First-principles data

Task: estimate the PBEsol on r²SCAN+rVV10 geometries result for a bare TiC (100) substrate.
Answer: electron work function 4.5 eV

Q: What does DLPNO-CCSD(T)/CBS//B3LYP-D4 plus ωB97M-V/SMD solvation give for Si–O bond scission in Si(OH)3-OSiH3, a molecular model of SiO2, via acidic hydrolysis with H3O⁺ in water (with 3 extra explicit water molecules and 1 M etchant, via an associative route) (remark: this method missed its lab check; probably too high, as the hydronium must stay beside the bond)?
A: The complexation free energy at 25 °C (reactant complex minus separated reactants) is 29.2 kJ mol⁻¹, the G(TS1) − G(separated reactants) for Si–O bond formation with H transfer at 25 °C is 89.0 kJ mol⁻¹, the free energy of the adduct intermediate relative to the isolated reactants at 25 °C is 86.3 kJ mol⁻¹, the ΔG(separated reactants → TS2) for Si–O bond cleavage with transfer of hydrogen at 25 °C is 91.8 kJ mol⁻¹ and the ΔG of the product complex vs. separated reactants (25 °C) is 51.7 kJ mol⁻¹.

Task: estimate the rev-vdW-DF2 result for the reaction cyclo[CH2CH2CH2CH2CH2]* → cyclo[CH2CH2CH2CH2CH]* + H* on Si-terminated hexagonal MoSi2(10-11) (remark: the barrier may be too low, as DFT didn't follow the whole path).
Answer: C-H bond length in the transition state (breaking bond) 1.78 Å, magnitude of the TS imaginary frequency with the slab atoms held fixed 338 1/cm, net atomic Bader charges summed over the adsorbate in the transition state -0.50 e and ΔZPE‡ (forward) -0.16 eV

Q: What does r²SCAN+rVV10 give for In2O3(111) (bixbyite phase, fluorinated, 3.4 μ-F/nm²) + 3.4 adsorbed HF/nm² (1.78 nm^2 surface supercell) (remark: a rebuilt layer, which a real surface needn't reach; from a provisional projection)?
A: The back-bond strength as mean ICOHP before modification, O–In bonds that stay intact at surface O bonding to 1 added H is -4.19 eV and the average O-In back-bond ICOHP after surface modification (unbroken bonds, surface O with 1 added H) is -3.24 eV.

Q: What does r²SCAN + T-matrix and Boltzmann transport give for the point defect Re_Al in w-AlN (charge state +2, 2 unpaired electrons, free-carrier scattering neglected, defect concentration 1 × 10²⁰ cm⁻³, directionally averaged) (remark: this method missed its lab check on dopants that give free carriers; the defect's scattering is probably a little low; leaves out scattering by the defect's spin or reorientation)?
A: The lattice thermal conductivity suppression (1 − κL/κL,0) at 300 K is 71 % and the 1/κ_defective − 1/κ_pristine at 300 K is 7.0 m K/kW.

Q: What does PBE0-D3(BJ) on r²SCAN+rVV10 geometries give for one HF molecule in Si44N62H26 model of a-SiN:H with 20% hydrogen content (min.-energy site, 1 cell, d(center–nearest atom) = 2.15 Å in pristine glass, min. contact d(H···N) = 1.58 Å) (remark: not checked against measurements; the glass is a bond-switching model; for the intact gas, which may also react with the glass)?
A: The dissolution energy (referenced to the free gas, negative if favorable) is -0.85 eV.

As measured, AuAl2 (Fm-3m) has a = 6.01 Å (fluorite type).
Task: estimate the r2SCAN result for cubic AuAl2 (Fm-3m).
Answer: unit-cell edge length a 6.005 Å

Q: What does r2SCAN give for diffusion of the Si vacancy along the coincidence interface of Si-terminated CoSi2(111) with bcc Ta(110) (5:8 coincidence cell, rotation angle 24.7°, Ta strained by 0.5% and -1.5%) (remark: this method missed its lab check; an idealized interface)?
A: The defect formation energy at the boundary minus that of the same defect in bulk CoSi2 is -1.55 eV.

Task: estimate the r²SCAN+rVV10 with HSE06 band edges result for the point defect B_i in 2H-MoSe2 (P6_3/mmc) (remark: a lower state may be missing; a charge may not be stable).
Answer: E(0/+) - E_VBM 0.54 eV, E_CBM - E(0/+) 0.85 eV, E(−/0) - E_VBM 0.78 eV and E_CBM - E(−/0) 0.62 eV

Q: What does RPBE//r²SCAN+rVV10 give for the reaction Cl* + H* → HCl(g) (recombinative desorption) at the two atoms of one dimer (Si-Cl and Si-H) on otherwise H-covered Si(001)-2×1 under +3.0% in-plane strain (periodic surface cell, 2.51 nm²) (remark: not checked against measurements)?
A: The ΔE_rxn (separated products) is 2.51 eV, the reaction energy to the adsorbed products, before desorption is 2.46 eV and the product desorption energy is 0.05 eV.

Task: estimate the HSE06//r²SCAN+rVV10 result for initially bare Ge(100), with buckled dimers (p(2×2)), after adsorbing 9.4 H per nm² (1.28 nm² cell) (remark: a rebuilt layer, which a real surface needn't reach; r2SCAN+rVV10 missed its lab check on level shifts).
Answer: change in the vacuum level from the unmodified surface, with potentials aligned deep in the slab -0.13 eV

Q: What does HSE06-D3(BJ)//r²SCAN+rVV10 with a CCSD(T) cluster correction give for the etch step (*O)3SnF + HF(g) + H2O(g) → (*O)2SnF2···*OH + H2O(g) (HF adding across the Sn-O back bond, with H2O as the proton's relay; Sn in place of the reacting Si atom) on low-cristobalite SiO2(101) carrying 4.9 single silanol (≡Si–OH) sites per nm² (supercell cross-section 1.63 nm²) (remark: r2SCAN+rVV10 missed its lab check on barriers; no saddle was found; the barrier from the intact adsorbed state is unknown)?
A: The overall activation energy (maximum energy rise from any state to any later state, desorption included) is 0.70 eV.

Task: estimate the ωB97M-V//ωB97X-D3(BJ) result for the vapor-phase elimination of atomic O from MoO2HCl to give Mo(O)HCl (remark: not checked against measurements; unsure, as CCSD(T) disagrees).
Answer: D_0 6.03 eV

Task: estimate the LDA result for Ruddlesden-Popper Sr3Ti2O7 with 2 Ti replaced by Sn per 2 formula units (lowest arrangement found, stress-free, space group P21/m, the ideal Ruddlesden-Popper cell's axes a ≤ b) (remark: not checked against measurements).
Answer: lattice parameter along the a axis 3.945 Å, unit cell parameter b 3.945 Å, c-axis length 20.113 Å, formula unit volume Vfu 156.46 Å^3, mean angle subtended at a shared anion by adjacent octahedral cations 168.3 deg and maximum lattice angle deviation from 90° 0.6 deg

Q: What does ωB97M-V/C-PCM//B3LYP-D4 give for the cleavage of the silicon–chlorine bond by aqueous F⁻ on a halogen-etched silicon surface modeled as a SiH(SiH3)2–Cl cluster (with 3 extra explicit water molecules and 1 M etchant, via an associative route) (remark: this method missed its lab check; no saddle was found, so a constrained structure stands in for it)?
A: The ΔG of TS2 vs. separated reactants (Si–Cl cleavage, 25 °C) is -16.2 kJ mol⁻¹.

Task: estimate the scalar-relativistic r²SCAN result for the Br–Sr pair (neutral atoms, isolated) (lowest state identified, atoms colliding head-on, vs. initial relative kinetic energy) (remark: not checked against measurements).
Answer: apsis of the collision at 1000 eV 0.624 Å and apsis of the collision at 3000 eV 0.442 Å

Q: What does LAK on r²SCAN geometries give for an In atom (bonded to 6 O; 3.01 Å from the defect) at an O vacancy holding one H (charge -1; as H on metal; the missing O was bonded to 4 In; nearest metals Ga at 1.6 Å, In at 2.2 Å, In at 2.3 Å, In at 2.6 Å and In at 3.7 Å) in non-crystalline In-Ga oxide of metal composition In:Ga = 3:1 (remark: such values missed their lab check, which had only other elements; a learned potential made the glass; it may ionize in a larger cell; metals trap two of the electrons, and in HSE06 such forms are almost never as stable as charge +1)?
A: The indium-115 quadrupolar coupling C_Q is 219 MHz.

Task: estimate the HSE06 ΔSCF on r²SCAN+rVV10 geometries result for a C atom (bonded to O and 2 C) of intact adsorbed hexafluoroacetylacetone (enol) on pristine (0001) facet of α-phase Al2O3 (at a coverage of 0.73/nm²) (remark: its lab check passed, but had no case like this; at best metastable, as a reacted form is lower; a bond of the surface opens).
Answer: C 1s core-electron binding energy (CEBE) from the adsorbate-free substrate's vacuum level on a scale anchored to one measured line 292.54 eV

Task: estimate the r²SCAN-D4//ωB97X-D3(BJ) result for the gas-phase dissociation ZrCpF3 → ZrF3 + Cp (remark: not checked against measurements).
Answer: D_0 4.01 eV

Task: estimate the r²SCAN+rVV10 result for GaN, layered hexagonal, buckling suppressed by constraint, Yb dopant on 33.3% of cation sites (σ = 0, single SQS configuration, Ga32Yb16N48) (remark: not checked against measurements).
Answer: energy relative to the wurtzite-type (B4) structure 238.7 meV per formula unit

Q: What does PBEsol on r²SCAN+rVV10 geometries give for substitutional La on the Hf site with a paired O vacancy at the 180° domain boundary on the (010) plane in polar Pca2₁ HfO2 (with the tetragonal pattern reversed and the polar layers in register, which is locally Pbca, charge +1, defect at (0, 0, 0) and (0.25, -0.25, 0.25) of the non-polar parent's cell, 3-fold O site, one defect per 53 Å² of wall, wall moving with oxygen staying in its cation tetrahedron) (remark: not checked against measurements)?
A: The activation energy for motion of an equal area of pristine domain wall is 1.937 eV.

Q: What does r²SCAN+rVV10 give for the band of the N-C stretch of C bonded to two C and N (mixed with the skeletal bend at C bonded to two C and N; C-C stretch of CH bonded to two C; one mode per cell) at the reacting site after the step aniline → NHPh* + H* (aniline dissociates at a bond to H) on pristine Cu(111) slab (supercell cross-section 0.9 nm²) (remark: such values missed their lab check in r2SCAN+rVV10; the product may have lower forms)?
A: The ν̃_harm is 1238 1/cm and the ν̃_harm with H replaced by ²H is 1181 1/cm.

Task: estimate the r²SCAN+rVV10 result for GaN, layered hexagonal, buckling suppressed by constraint, Yb dopant on 8.33% of cation sites (σ = 0, single SQS configuration, Ga44Yb4N48).
Answer: average AIM (Bader) charge of Ga 1.69 e, average AIM (Bader) charge of Yb 1.95 e and average AIM (Bader) charge of N -1.71 e

Task: estimate the HSE06 on r²SCAN+rVV10 geometries result for layered hexagonal (held flat) GaN with In on 33.3% of the cation sites (clamped to the wurtzite phase's (0001) plane at +2% biaxial strain, one quasi-random Ga32In16N48 cell) (remark: not checked against measurements).
Answer: energy above the wurtzite film 432.9 meV per formula unit

Q: What does RPBE on rescaled r²SCAN geometries give for cleavage through a sheet of Sb on Al sites in the (111) plane of Al (Fm-3m) (3.63 Sb per nm² or 1 per 4 primitive cells of the plane, neutral cell, cut between atomic planes 2.30 Å apart) (remark: the same calculation in r2SCAN missed its lab check)?
A: The segregation energy per Sb atom from the bulk to the relaxed fracture surface (negative for an embrittler) is -1.25 eV and the relative change in relaxed work of separation with respect to the pure crystal is -46.3 %.

Task: estimate the r2SCAN result for a Ga atom (bonded to 4 O; 3.44 Å from the defect) at interstitial H (charge -1; as H on metal; nearest metals Ga at 1.6 Å, Zn at 2.4 Å, Ga at 3.0 Å, Ga at 3.2 Å and Zn at 3.3 Å) in amorphous Ga-Zn oxide (Ga:Zn = 1:1) (remark: not checked against measurements; a learned potential made the glass; usually not the lowest form at this charge; without the cell's charged background, about 0.2 eV higher per unit of positive charge; with the core hole its sign may differ).
Answer: initial-state contribution to the Ga 1s binding energy shift from the average over Ga atoms in the defect-free film 0.21 eV and initial-state gallium 1s core-electron binding energy minus that of the same atom without the defect 0.04 eV

Q: What does B2GP-PLYP-D3(BJ)//ωB97X-D3(BJ) give for the gas-phase dissociative ionization e⁻ + Mg(NH2)(NEt2) → Mg(NH2) + NEt2⁺ (rearranged) + 2 e⁻ (remark: not checked against measurements)?
A: The thermochemical onset at 0 K is 8.11 eV.

Q: What does r²SCAN+rVV10//rev-vdW-DF2 give for O2 adsorbed on Ru(0001) precovered with 0.6 cymene per nm² (1.59 nm² cell, cymene: p-cymene) (remark: the same calculation in rev-vdW-DF2 missed its lab check on clean surfaces; an adsorbed state may be short-lived)?
A: The adsorption energy E_ads (negative = bound) is -2.14 eV.

Q: What does scalar-relativistic Hartree-Fock give for the B–I pair (neutral atoms, isolated) (classical trajectories on the repulsive branch of the lowest potential curve found, at the stated c.m. energy) (remark: not checked against measurements)?
A: The momentum-transport cross section for collisions at 100 eV is 3.02 Å², the momentum-transport cross section for collisions at 300 eV is 1.61 Å², the momentum-transport cross section for collisions at 1000 eV is 0.729 Å² and the momentum-transport cross section for collisions at 3000 eV is 0.303 Å².

Q: What does ωB97X-D3(BJ) give for gaseous InMe2(O2CH)⁺ (doublet, cation of: (formato)dimethylindium)?
A: The zero-point vibrational energy (ZPVE) is 2.548 eV.

Task: estimate the RPBE result for interstitial F in Co (Fm-3m) (ferromagnetic, most stable site, F next to 4 Co).
Answer: ħω_min of the three F normal modes (frozen host) 53 meV, F vibrational energy ħω (middle of three modes, frozen host lattice) 53 meV and highest vibrational mode energy ħω of F (host atoms fixed) 53 meV

Task: estimate the rev-vdW-DF2 on r²SCAN+rVV10 geometries result for single Mo atom on freestanding pristine monolayer InSe (remark: not checked against measurements; the top is a crossing of two electronic states; the highest hop lies on one face, not in the crossing; assumes that the spin changes freely).
Answer: permeation barrier across the sheet, referenced to the lowest-energy site 2.00 eV